Computed values

near-interface oxygen vacancy in a-Al₂O₃/a-InGaZnO₄, interface 2, depth 0.7 Å into a-InGaZnO₄, CN(Al) = 1, CN(Ga) = 1, CN(In) = 1 by HSE06 hybrid DFT (remark: one site in one model; a metastable level; the glass itself may hold the carrier; this method missed its lab check) → transition level above valence band of amorphous InGaZnO4 (+1/0) 1.84 eV, transition level below conduction band of amorphous InGaZnO4 (+1/0) 0.78 eV, transition level above valence band of amorphous Al2O3 (+1/0) 1.72 eV, transition level below conduction band of amorphous Al2O3 (+1/0) 3.72 eV
oxygen vacancy near the a-SiO₂/a-InGaZnO₄ interface (model 2), a-SiO₂ side, 2.9 Å from interface 1, site with 2 Si nearest neighbors by TASK (remark: one site in one model; a metastable level in HSE06; the defect moves or rebonds away from this site; includes a wider rearrangement of the stack; the carrier is trapped on other atoms nearby; not converged with the cell's size; the same calculation in HSE06 missed its lab check) → transition level above valence band of amorphous InGaZnO4 (+1/0) 1.31 eV
an O vacancy near the interface of amorphous HfO2 on amorphous InGaZnO4, 2.4 Å into the amorphous InGaZnO4 from interface 1 by HISS (remark: one site in one model; one charge is only metastable; includes a wider rearrangement of the stack; a lower structure may be missing; the same calculation in HSE06 missed its lab check) → transition level above valence band of amorphous InGaZnO4 (+2/+1) 4.61 eV